We ran HSE06 on r2SCAN geometries on an O atom (bonded to 1 In, 1 Ga and 1 Zn; 2.92 Å from the defect) at an O vacancy holding one H (charge -1; as H on metal; the missing O was bonded to 2 In and 2 Zn; nearest metals Zn at 1.5 Å, Zn at 2.1 Å, In at 2.5 Å, In at 2.5 Å and In at 2.9 Å) in non-crystalline In–Ga–Zn oxide with [In]:[Ga]:[Zn] = 2:1:1 (remark: such values missed their lab check; a learned potential made the glass; it may ionize in a larger cell; metals trap two of the electrons, and in HSE06 such forms are almost never as stable as charge +1; includes a lasting rearrangement of the glass) and found that its quadrupole coupling C_Q of ¹⁷O is 4.65 MHz.
We ran a mean-field microkinetic model on r2SCAN+rVV10//rev-vdW-DF2 (worse than guessing on published processes) on AB-type thermal ALD of Ru on Ru(0001) (A = RuCp2, B = HCOOH) (doses: 10 Pa for 2 s then 100 Pa for 10 s, with 5 s purges) (remark: this model missed its lab check; the model has no sink for the precursor's carbon, so any that stays limits growth; no growth of Ru, with solid C favoured; that may be false, as this functional puts deposition too far uphill; not yet steady) and found that its net Ru growth per cycle (100 °C) is 0.0078 atoms/nm².
When a ferroelectric Pca2_1 Hf0.5Zr0.5O2(001) film sandwiched between Ti-terminated TiB2(0001) electrodes under short-circuit conditions (8 cation planes thick, ordered alloy, AlB2-type TiB2 strained to fit the film, abrupt single-domain model, polarization counted from cubic fluorite, at the interface that the polarization points toward) is calculated with r2SCAN+rVV10 (remark: not checked against measurements; the film reconstructed here), the areal density of contacts from the film's Zr to the electrode's Ti is 13.9 per nm², the shortest length of contacts from the film's Zr to the electrode's Ti is 2.89 Å and the mean length of contacts from the film's Zr to the electrode's Ti is 3.27 Å.
When an In atom (bonded to 5 O at 2.12 to 2.28 Å) in amorphous In-Ga-Zn oxide (In:Ga:Zn = 10:1:1) (defect-free, quenched sample 4) is calculated with r2SCAN with semicore states (remark: such values missed their lab check, which had only other elements; a learned potential made the glass), the quadrupole coupling C_Q of ¹¹⁵In is 112 MHz.
We ran r2SCAN+rVV10 on the band of the scissor of SiH2 bonded to Cl and Ge (one mode per cell) at the reacting site after the step SiH2Cl2(g) → SiH2Cl* + Cl* (at neighbouring atoms of two dimers in one row (bare Ge and bare Ge)) on otherwise H-passivated Si(001)-(2×1) surface (cell area 2.4 nm²) (remark: not checked against measurements; this method's intensities are noisy on Si and Ge, and weak ones by twofold or more; the product may have lower forms) and found that its infrared intensity (per cell, field normal to the surface) is 4.9 km/mol.
We ran harmonic transition-state theory on r2SCAN+rVV10//rev-vdW-DF2 on Mo(NH3)F4*-to-Mo(NH2)(HF)F3* conversion on Mo/N-terminated beta-Mo2N(001) (remark: the same calculation in rev-vdW-DF2 missed its lab check on barriers; may include the slab's own magnetism) and found that its log10 of the forward rate constant in s⁻¹ (200 °C) is 0.7, its log10 of the forward rate constant in s⁻¹ (300 °C) is 2.7, its log10 of the forward rate constant in s⁻¹ (400 °C) is 4.0 and its log10 of the backward rate constant in s⁻¹ (300 °C) is 10.4.
We ran HSE06 hybrid DFT on substitutional Nb on the Mo site next to Se vacancy in freestanding 2H-MoSe2 monolayer and found that its most stable charge with Fermi level in mid gap is -1 e, its highest stable charge is 0.00 e and its lowest stable charge is -1 e.
We ran r2SCAN meta-GGA on interstitial Ir in 4H-SiC (space group P63mc) (net spin 1 μB at charge 0 and 0 μB at charge -1) (remark: such energies were too low in their lab check) and found that its vertical emission energy if radiative (electron capture at charge 0) is 0.51 eV, its vertical photoionization energy (electron release from charge -1) is 1.45 eV, its vertical emission energy if radiative (hole capture at charge -1) is 1.16 eV and its vertical photoionization energy (hole release from charge 0) is 2.10 eV.
We ran r2SCAN meta-GGA on Sn at the coincidence interface of Mo(110) with Ti-terminated TiN(111) (one solute atom per 0.98 nm², matched at 14:13 surface cells, rotated by 0.8°, TiN strained by 0.2% and -2.7%) (remark: this method missed its lab check; an idealized interface, with no sites tried inside the TiN) and found that its Rice-Wang change in the work of separation per solute atom (negative if embrittling) (solute on the TiN fracture surface) is -0.86 eV and its change in the work of separation per area (solute on the TiN fracture surface) is -0.14 J/m².
When the Si impurity in a Σ13 [-111](431) symmetric tilt boundary of BCC Mo (substitutional at Mo site, 3.95 solute atoms/nm²) is calculated with PBEsol + Landauer transport (remark: the same calculation in r2SCAN missed its lab check on pure metals' clean boundaries; may not be converged), the specific resistance added to the clean boundary's is 0.245 fΩ m², the specific resistance is 1.02 fΩ m², the mean electron reflection probability is 55.4 % and the Landauer conductance per area is 0.5457 ×10¹⁵ S/m².
We ran r2SCAN on r2SCAN+rVV10 geometries on one CH4 molecule in organosilicate glass (SiCOH) with one methyl group to each Si (modelled as Si22C22O33H66) (at one cell's lowest site, centred 2.07 Å from the nearest atom of the undisturbed glass, closest contact H to H 2.50 Å) (remark: not checked against measurements; the glass is a bond-switching model) and found that its solution energy (from the free gas, negative if bound) is -0.04 eV.
We ran r2SCAN+rVV10 on the reaction MoO2Br2 → MoO2Br2* (in which the surface's Si-N bond parts) at a full inhibitor layer of acetic acid (bound by AcOH + NH2* → C2H3O2* + NH3; 4.3 per nm²), less one molecule per cell, on a-Si3N4 with an areal density of 4.3 per nm² for NH2 and 4.3 per nm² for NH (1.16 nm² supercell) (remark: one patch of a glass that a learned potential made; the slab has a lower form) and found that its reacting O-Si distance at the transition state is 1.82 Å, its reacting Si-N distance at the transition state is 2.17 Å and its reacting Mo-N distance at the transition state is 2.09 Å.
We ran DD-PBE0 on HSE06 geometries on the H_i-N_O complex in monoclinic hafnium(IV) oxide (charge -1, spin 1/2, on the O site with 3 Hf at a mean 2.08 Å, about C1 symmetry, nucleus: O with 4 Hf at 2.11 to 2.26 Å, 2.2 Å from the atom with the most spin) (remark: this charge is never the stable one) and found that its isotropic ¹⁷O hyperfine coupling a is -1.08 MHz, its axial ¹⁷O hyperfine coupling b (A∥ = a + 2b) is -5.88 MHz, its quadrupole coupling eQVzz/h of ¹⁷O is -0.39 MHz and its net spin on the atom (in its Voronoi cell) is 0.080 electrons.
We ran r2SCAN+rVV10//rev-vdW-DF2 on the reaction Si3H8* → SiH3SiH2SiH2* + H* on Ni/Si-terminated NiSi(010) (axes b < a < c) (remark: the same calculation in rev-vdW-DF2 missed its lab check; an adsorbate has partly split; the barrier may be too low, as DFT didn't follow the whole path) and found that its activation barrier from the adsorbed reactant is 0.34 eV.
When a Ga atom (neighbours O at 1.87, 1.90, 1.93, 1.97 and 2.18 Å; nearest metal In at 2.94 Å; 2.25 Å from the defect) at interstitial H (charge +1; as a hydroxyl; nearest metals Ga at 2.3 Å, Zn at 2.4 Å, Zn at 2.5 Å, Zn at 2.6 Å and In at 3.1 Å) in amorphous In-Ga-Zn oxide (In:Ga:Zn = 1:1:2) is calculated with LAK ΔSCF on r2SCAN geometries (remark: not checked against measurements; a learned potential made the glass; without the cell's charged background, about 0.2 eV higher per unit of positive charge), the core-level Ga 2p binding-energy shift (relative to its element's mean in the defect-free film) is 0.19 eV.
When the reaction MoO2Br2* + Si* → MoO2Br* + SiBr* on Si-terminated tetragonal MoSi2(112) precovered with 12.1 O per nm² (surface cell area 1.24 nm²) is calculated with harmonic transition-state theory on r2SCAN+rVV10//rev-vdW-DF2 (remark: the same calculation in rev-vdW-DF2 missed its lab check on clean surfaces' barriers; the surface itself rearranges; the layer rearranges into a higher form than its reference, and a lower one may exist; it may split as it lands; the layer has a lower arrangement that the search missed; the barrier may be too high, as the path starts above the reactants' lowest state; the saddle has no imaginary mode on a rigid slab; may include a further rebuilding of the surface), the log10 of the forward rate constant in s⁻¹ (200 °C, per site at unit coverages) is -21.5, the log10 of the forward rate constant in s⁻¹ (300 °C, per site at unit coverages) is -15.9 and the log10 of the forward rate constant in s⁻¹ (400 °C, per site at unit coverages) is -12.0.
We ran PBE0-D3(BJ)//ωB97X-D3(BJ) on the gas-phase dissociative ionization e⁻ + SeMeBr → SeMe⁺ + Br + 2 e⁻ (remark: not checked against measurements) and found that its thermochemical threshold energy at 0 K is 11.04 eV.
When the formation of SiH3SiH2SiH2* and HCl* from Si3H8* and Cl* on the Si-terminated (011) facet of PtSi (unit cell with b < a < c) is calculated with r2SCAN+rVV10//rev-vdW-DF2 (remark: not checked against measurements), the reaction energy (each species adsorbed separately) is 0.61 eV.
We ran transition-state theory on r2SCAN+rVV10 on the reaction O-H* + Si2Cl6 → O-SiCl3* + SiHCl3 on amorphous SiO2 with 4.1 OH per nm² (1.45 nm² cell, gas at 10 Pa) (remark: this method missed its lab check on sticking probabilities; a lower path may exist; one patch of a glass that a learned potential made; the slab has a lower form; with estimated vibrations) and found that its log10 of the prefactor of the reaction from the adsorbed state in s⁻¹ (250 °C) is 11.4 and its log10 of the rate constant of the reaction from the adsorbed state in s⁻¹ (250 °C) is -4.8.
We ran r2SCAN with semicore states on a Zn atom (bonded to 4 O at 1.94 to 2.06 Å) in non-crystalline In–Ga–Zn oxide with [In]:[Ga]:[Zn] = 3:1:2 (pristine, quenched model 6) (remark: such values missed their lab check; a learned potential made the glass) and found that its quadrupole coupling C_Q of ⁶⁷Zn is 13.8 MHz.
When a free-standing 0.84 nm diameter [111] nanowire of CoAl (space group Pm-3m) (24 atoms per repeat, as Al12Co12) is calculated with r2SCAN on rescaled PBEsol geometries (remark: not checked against measurements), the excess energy over the bulk crystal (0 K) is 0.900 eV/atom and the excess energy per nominal surface area (0 K) is 2.69 J/m².
When cyclo[CCHCHCHCH]* on Rh(211) is calculated with r2SCAN+rVV10//rev-vdW-DF2 (remark: the same calculation in rev-vdW-DF2 missed its lab check; the slab's lower magnetic state isn't used), the formation energy (against CH4(g) and H2(g)) is 4.54 eV.
When the reactant complex of the gas-phase protolysis CoCl2 + N2H4 → Co(NH2NH)Cl + HCl (quartet) is calculated with ωB97X-D3(BJ), the entropy at 298 K and 1 bar relative to the separated reactants is -128.4 J/(mol K), the total Hirshfeld charge on the first reactant's atoms is -0.26 e and the net spin population on the first reactant's atoms is 2.92.
We ran scalar-relativistic MP2 on a free pair of neutral selenium and rhodium atoms (lowest state found, E(AB) − E(A) − E(B)) (remark: not checked against measurements) and found that its interaction energy (1 Å apart) is 170.2 eV, its interaction energy (1.1 Å apart) is 103.5 eV, its interaction energy (1.2 Å apart) is 62.46 eV, its interaction energy (1.3 Å apart) is 37.10 eV, its interaction energy (1.4 Å apart) is 21.02 eV and its interaction energy (1.6 Å apart) is 4.620 eV.
When the elementary step NH3* + F* → NH2* + HF* on Al/Rh-terminated RhAl(110) is calculated with RPBE//rev-vdW-DF2 (remark: not checked against measurements), the reaction energy (each species adsorbed separately) is 0.95 eV.
We ran rev-vdW-DF2 on the dissociation of adsorbed CNH into adsorbed CN and H on Ir(111) (remark: this method missed its lab check) and found that its activation barrier from the adsorbed reactant is 1.24 eV.
When Cl_S in 2H-moly disulfide is calculated with HSE06 hybrid DFT (remark: this method missed its lab check), the highest stable charge is 1 e.
When oxygen vacancy (V_O) in a-InGaZnO4 (sample #7 (168 atoms), Fermi level at the CBM, relative to ½O2) is calculated with HISS (remark: a learned potential made the glass; not checked against measurements), the formation energy at the most stable site (charge +2) is 2.74 eV and the formation energy at the most stable site (charge 0) is 2.88 eV.
When the gas-phase reaction ZnMe → Zn + Me is calculated with a collision-limit estimate on r2SCAN-D4//PBE0-D3(BJ) (remark: not checked against measurements), the log10 of an upper bound on the high-pressure rate constant in s⁻¹ (200 °C) is 7.2, the log10 of an upper bound on the high-pressure rate constant in s⁻¹ (300 °C) is 8.6 and the log10 of an upper bound on the high-pressure rate constant in s⁻¹ (400 °C) is 9.6.
When iron substituting for tungsten next to one hydrogen adatom in free-standing monolayer 2H-WS2 is calculated with HSE06 hybrid DFT (remark: such sites, shapes and spins missed their lab check), the distance from the Fe atom to its nearest neighbour, S (charge 0) is 2.34 Å, the Bader charge of the Fe atom (charge 0) is 1.08 e, the distance from the H atom to its nearest neighbour, S (charge 0) is 1.35 Å, the height of the H atom above the sheet's outer atomic plane (charge 0) is 1.13 Å, the Bader charge of the H atom (charge 0) is 0.04 e and the net spin moment (charge -1) is 4 μB.
When Sc_Zr in orthorhombic zirconium(IV) oxide (ZrO2) (space group No. 29) is calculated with r2SCAN with HSE06 band edges (remark: a further charge may be stable; this method missed its lab check), the highest stable charge is 1 e and the lowest stable charge is -1 e.
We ran HSE06 ΔSCF on a Zn atom (bonded to 4 O at 1.93 to 2.09 Å; 2.1 Å from the defect's centre; 6.8 Å into the amorphous InGaZnO4 from the interface) at an O vacancy (charge +2; 6.4 Å into the amorphous InGaZnO4 from the interface) in a stack of amorphous Al2O3 on amorphous InGaZnO4 (remark: atoms' shifts narrowly missed their lab check; one small model of the interface; includes a wider rearrangement of the stack; atoms move off their sites; the defect has rebonded away from its first site) and found that its core-level Zn 2p binding-energy shift (relative to the same atom without the defect) is 0.89 eV.